First-principles data

[r2SCAN+rVV10] pristine surface of amorphous InGaZnO4, surface Zn atom (bonded to 3 O, and to C of the adsorbate; 1.7 Å below the adsorbate-free surface's top heavy atom) beside reacted MgCp2 (split into C5H5Mg (on O and Zn) and C5H5 (on In)), surface coverage 0.86 nm⁻² (remark: one small patch, and a learned potential made the glass; other products may be lower): minimum Zn–O bond length = 1.94 Å, max. Zn-O bond distance = 2.04 Å, length of the Zn-C bond to the adsorbed species = 2.15 Å
[ωB97M(2)//PBE0-D3(BJ)] the gas-phase reaction Ti(CH2tBu)(NMe2)3 → Ti(NMe2)3 + CH2tBu: DH_298 (bond dissociation enthalpy) = 267.7 kJ mol⁻¹
[r2SCAN+rVV10] α-cristobalite SiO2(101) surface with 4.9 single silanol groups per nm², band of the antisymmetric C-H stretch of CH3 bonded to N (the higher in wavenumber of 2 such; 2 modes per cell) at the reacting site after the step O-H* + SiMe2(NMe2)2 → O-SiMe2(NMe2)* + HNMe2, 1.6 nm² per periodic cell (remark: not checked against measurements; the product may have lower forms): IR intensity per cell with the field normal to the surface = 1.2 km/mol
[transition-state theory on optB88-vdW//r2SCAN+rVV10] Si0.5Ge0.5(100)(2×1) at 1 ML H coverage (one H on each dimer atom), reaction Ge2H6 → GeH2(GeH3)* + H* (opening one of the surface's Si-Ge bonds), lateral cell area 1.22 nm², under 10 Pa of gas (remark: r2SCAN+rVV10 missed its lab check on sticking probabilities; one random arrangement of the alloy; with estimated vibrations): activation energy for reaction out of the adsorbed state from the Arrhenius equation at 250 °C = 1.80 eV, log10(k/s⁻¹) from the adsorbed state at 250 °C = -4.5, log10(k_rev/s⁻¹) at 250 °C = -6.5, log10 γ (γ = reaction probability per collision) at 250 °C = -16.9
[r2SCAN+rVV10 with PBEsol's Born charges and ε∞] rutile TiO2 with 1 Al_Ti and 1 H_i per 8-f.u. cell, lowest-energy config. found, (101) film strained to match IrO2, s.g. P1, ideal rutile axes, monodomain, 0 K, const. strain (remark: this method missed its lab check; for one orientation of the dopants; the cell is polar, so this may be a frozen ferroelectric's response; undoped rutile TiO2 comes out much too soft): effective dielectric constant perpendicular to the film plane over a ±1 MV/cm field range = 124, out-of-plane polarization change ΔP_⊥ under a field of 1 MV/cm applied in the stiffer sense = 9.50 μC cm⁻², stored energy density at an out-of-plane field of 1 MV/cm in the stiffer direction = 4.57 J/cm³
[DFT (r2SCAN)] GaAs:C (F-43m, N_C = 3.4×10²⁰ cm⁻³, 1.56% of As sites), periodic neutral impurities, r2SCAN lattice of the undoped host (remark: not checked against measurements): SOC correction to E_V − E_F in a rigid-band model of the pristine host at equal hole density = 0.086 eV
[r2SCAN on HSE06 geometries] α-Al2O3 (space group R-3c), interstitial Al, charge -2, spin 1/2, about C3 symmetry, nucleus: O with 4 Al at 1.85 to 1.94 Å, 1.89 Å from the atom with the most spin, mean of 3 alike (remark: the state is in doubt): electric quadrupole interaction constant eQV_zz/h of O-17 = -2.27 MHz, spin density integrated over the atom's Voronoi cell = 0.053 electrons
[ωB97M-V/SMD//B3LYP-D4] the second transition state in the aqueous cleavage of the Si-O bond of SiH(OH)2-OSiH3 (a cluster model of hydrogen silsesquioxane) by HF, 3 further explicit waters, etchant at 1 mol/L, associative path; at this point: H transfer: Wiberg index of the scissile Si–O bond to the leaving group = 0.44, IAO partial charge of the central Si = 1.68 e, q_IAO(leaving O) = -0.94 e